ZnSiAs2 (I-42d): theory against experiment

### Lattice thermal conductivity at 300 K
| source | value | notes |
|---|---|---|
| Boltzmann equation in PET-MAD, on a structure that the potential relaxed and DFT didn't, by the Boltzmann equation in a learned potential | 24.47 W/(m K) | calculated |
| lab | 14 W/(m K) | thermal conductivity, 298 K |